When aqueous-phase scission of the germanium–oxygen bond in GeH₂(SiH₃)-OH (a molecular model for SiGe) by H₃PO₄ (with 3 extra explicit water molecules and 1 M etchant, via an associative route) is calculated with PBE0-D3(BJ)/SMD//B3LYP-D4 (remark: this method missed its lab check), the Gibbs energy of the reactant complex relative to the separated reactants (25 °C) is 11.5 kJ/mol, the Gibbs energy of the first transition state relative to the separated reactants (Ge-O forms and H transfer, 25 °C) is 44.8 kJ/mol, the Gibbs energy of the intermediate relative to the separated reactants (adduct, 25 °C) is 13.0 kJ/mol and the Gibbs energy of the product complex relative to the separated reactants (25 °C) is -6.5 kJ/mol.
We ran LC-ωPBE-D3(BJ)/SMD//B3LYP-D4 on aqueous germanium–germanium bond oxidation in the GeH(GeH₃)(OH)–GeH₃ cluster model of Ge with peracetic acid as the oxidant (3 additional explicit water molecules, 1 M etchant, stepwise oxidation) (remark: this method missed its lab check) and found that its Gibbs energy of the reactant complex relative to the separated reactants (25 °C) is 10.5 kJ/mol, its Gibbs energy of the first transition state relative to the separated reactants (Ge-O forms and 2 H transfers, 25 °C) is 77.1 kJ/mol, its Gibbs energy of the first intermediate relative to the separated reactants (adduct, 25 °C) is 77.1 kJ/mol, its Gibbs energy of the second intermediate relative to the separated reactants (adduct, 25 °C) is 22.7 kJ/mol, its Gibbs energy of the third transition state relative to the separated reactants (Ge-O forms, Ge-Ge breaks and O-O breaks, 25 °C) is 131.4 kJ/mol and its Gibbs energy of the product complex relative to the separated reactants (25 °C) is -359.9 kJ/mol.
When aqueous-phase scission of the indium–oxygen bond in In(OH)F(H₂O)-OIn(OH)₂(H₂O) (a molecular model for In₂O₃) by HCl (3 more waters included explicitly, 1 mol dm⁻³ etchant with its components already associated, metal first takes up the new ligand) is calculated with r2SCAN-D4/SMD//B3LYP-D4 (remark: this method missed its lab check; includes the metal's uptake of water; the metal may hold too few waters; forms with a further bridge, which can be much lower, were left out), the Gibbs energy of the reactant complex relative to the separated reactants (25 °C) is -97.3 kJ/mol, the Gibbs energy of the first transition state relative to the separated reactants (In-Cl forms, 25 °C) is -52.5 kJ/mol, the Gibbs energy of the intermediate relative to the separated reactants (with the bond whole and a new group other than water on the metal, 25 °C) is -114.0 kJ/mol, the Gibbs energy of the second transition state relative to the separated reactants (In-O breaks, 25 °C) is -75.7 kJ/mol and the Gibbs energy of the product complex relative to the separated reactants (25 °C) is -80.6 kJ/mol.
We ran LC-ωPBE-D3(BJ)/SMD//B3LYP-D4 on Si–Ge bond cleavage in Si(GeH₃)(OH)₂-GeH₃ (a cluster model of SiGe) by HF₂⁻ in aqueous solution (with 3 extra explicit water molecules and 1 M etchant, via an associative route) (remark: this method missed its lab check) and found that its Gibbs energy of the reactant complex relative to the separated reactants (25 °C) is 20.4 kJ/mol, its Gibbs energy of the first transition state relative to the separated reactants (Si-F forms, 25 °C) is 57.0 kJ/mol, its Gibbs energy of the first intermediate relative to the separated reactants (adduct, 25 °C) is 41.9 kJ/mol, its Gibbs energy of the second transition state relative to the separated reactants (Si-Ge breaks, 25 °C) is 61.2 kJ/mol, its Gibbs energy of the second intermediate relative to the separated reactants (with the bond broken and a new group on the center, 25 °C) is 43.2 kJ/mol and its Gibbs energy of the third transition state relative to the separated reactants (H transfer, 25 °C) is 51.7 kJ/mol.
When Si–O bond cleavage in SiF₃-OSiH₃ (a cluster model of SiO₂) by OH⁻ in aqueous solution (with 3 extra explicit water molecules and 1 M etchant, via an associative route) is calculated with LC-ωPBE-D3(BJ)/SMD//B3LYP-D4 (remark: this method missed its lab check), the Gibbs energy of the reactant complex relative to the separated reactants (25 °C) is 35.8 kJ/mol, the Gibbs energy of the first intermediate relative to the separated reactants (adduct, 25 °C) is -72.6 kJ/mol, the Gibbs energy of the second transition state relative to the separated reactants (Si-O forms, 25 °C) is -45.1 kJ/mol, the Gibbs energy of the second intermediate relative to the separated reactants (adduct, 25 °C) is -47.0 kJ/mol, the Gibbs energy of the third transition state relative to the separated reactants (2 H transfers, 25 °C) is -10.1 kJ/mol and the Gibbs energy of the third intermediate relative to the separated reactants (adduct, 25 °C) is -27.2 kJ/mol.
We ran ωB97M-V/C-PCM//B3LYP-D4 on the aqueous oxidation of the Si-H bond of SiH(GeH3)2-H (a cluster model of SiGe) by H2O2 (3 further explicit waters, etchant at 1 mol/L, multistep oxidation) (remark: this method missed its lab check) and found that its Gibbs energy of the reactant complex relative to the separated reactants (25 °C) is 38.8 kJ/mol, its Gibbs energy of the intermediate relative to the separated reactants (adduct, 25 °C) is 113.6 kJ/mol, its Gibbs energy of the second transition state relative to the separated reactants (H-O forms, Si-H breaks and O-O breaks, 25 °C) is 146.8 kJ/mol and its Gibbs energy of the product complex relative to the separated reactants (25 °C) is -384.3 kJ/mol.
We ran LC-ωPBE-D3(BJ)/SMD//B3LYP-D4 on Ge–Ge bond scission in Ge(SiH₃)₂(OH)-GeH₃ (SiGe cluster model) by aqueous F⁻ (3 more waters included explicitly, 1 mol dm⁻³ etchant, proceeds directly with no adduct) (remark: this method missed its lab check) and found that its Gibbs energy of the reactant complex relative to the separated reactants (25 °C) is 28.8 kJ/mol, its Gibbs energy of the intermediate relative to the separated reactants (with the bond broken and a new group on the center, 25 °C) is 132.4 kJ/mol, its Gibbs energy of the second transition state relative to the separated reactants (H transfer, 25 °C) is 145.5 kJ/mol and its Gibbs energy of the product complex relative to the separated reactants (25 °C) is 45.5 kJ/mol.
When HF₂⁻-mediated Si–N bond breaking in the Si(NHSiH₃)₂(NH₂)-NHSiH₃ cluster model of silicon nitride in water (with 3 extra explicit water molecules and 1 M etchant, via an associative route) is calculated with ωB97M-V/C-PCM//B3LYP-D4 (remark: this method missed its lab check), the Gibbs energy of the reactant complex relative to the separated reactants (25 °C) is 31.4 kJ/mol, the Gibbs energy of the first transition state relative to the separated reactants (Si-F forms, 25 °C) is 51.0 kJ/mol, the Gibbs energy of the first intermediate relative to the separated reactants (adduct, 25 °C) is -18.4 kJ/mol, the Gibbs energy of the second transition state relative to the separated reactants (2 H transfers, 25 °C) is 56.5 kJ/mol, the Gibbs energy of the second intermediate relative to the separated reactants (adduct, 25 °C) is 56.0 kJ/mol and the Gibbs energy of the third intermediate relative to the separated reactants (adduct, 25 °C) is 27.0 kJ/mol.
When the aqueous cleavage of the Si-O bond of Si(OH)3-OB(OH)3⁻ (a cluster model of borosilicate glass) by OH⁻ (3 further explicit waters, etchant at 1 mol/L, associative path) is calculated with r2SCAN-D4/SMD//B3LYP-D4 (remark: this method missed its lab check; continuum solvation is poor at so high a charge), the Gibbs energy of the reactant complex relative to the separated reactants (25 °C) is -8.7 kJ/mol, the Gibbs energy of the first transition state relative to the separated reactants (Si-O forms, 25 °C) is 55.2 kJ/mol, the Gibbs energy of the intermediate relative to the separated reactants (adduct, 25 °C) is 36.2 kJ/mol, the Gibbs energy of the second transition state relative to the separated reactants (Si-O breaks and H transfer, 25 °C) is 44.9 kJ/mol and the Gibbs energy of the product complex relative to the separated reactants (25 °C) is 0.2 kJ/mol.
When the aqueous cleavage of the Si-Si bond of SiH3-SiH3 (a cluster model of silicon) by water (helped by HF) (3 further explicit waters, etchant at 1 mol/L, direct path with no adduct) is calculated with PBE0-D3(BJ)/SMD//B3LYP-D4 (remark: this method missed its lab check), the Gibbs energy of the reactant complex relative to the separated reactants (25 °C) is 27.5 kJ/mol, the Gibbs energy of the transition state relative to the separated reactants (Si-O forms, Si-Si breaks and 5 H transfers, 25 °C) is 137.6 kJ/mol and the Gibbs energy of the product complex relative to the separated reactants (25 °C) is -29.4 kJ/mol.
We ran DLPNO-CCSD(T)/CBS//B3LYP-D4 plus ωB97M-V/SMD solvation on the aqueous cleavage of the Si-Cl bond of Si(SiH3)3-Cl (a cluster model of silicon after a halogen's etch) by F⁻ (3 further explicit waters, etchant at 1 mol/L, associative path) (remark: this method missed its lab check) and found that its Gibbs energy of the reactant complex relative to the separated reactants (25 °C) is 37.7 kJ/mol, its Gibbs energy of the intermediate relative to the separated reactants (adduct, 25 °C) is -16.0 kJ/mol and its Gibbs energy of the product complex relative to the separated reactants (25 °C) is -29.2 kJ/mol.
We ran DLPNO-CCSD(T)/CBS//B3LYP-D4 plus ωB97M-V/SMD solvation on the Si-Si cleavage reaction between F⁻(aq) and the SiH(SiH₃)₂-SiH₃ cluster model of silicon (3 more waters included explicitly, 1 mol dm⁻³ etchant, proceeds directly with no adduct) (remark: this method missed its lab check) and found that its Gibbs energy of the reactant complex relative to the separated reactants (25 °C) is 35.1 kJ/mol, its Gibbs energy of the first transition state relative to the separated reactants (Si-F forms, Si-O forms and Si-Si breaks, 25 °C) is 127.6 kJ/mol, its Gibbs energy of the intermediate relative to the separated reactants (with the bond broken and a new group on the center, 25 °C) is 124.7 kJ/mol, its Gibbs energy of the second transition state relative to the separated reactants (H transfer, 25 °C) is 128.5 kJ/mol and its Gibbs energy of the product complex relative to the separated reactants (25 °C) is -0.3 kJ/mol.